Computed values

compound	space group	case	functional	total energy per atom referenced to zero strain [meV atom⁻¹]	shear stress σs [GPa]
Cd5HgS6	No. 156	+3.38% shear strain between [0001] and [11-20]	MACE-MPA-0 (machine-learned potential)	1.194	0.427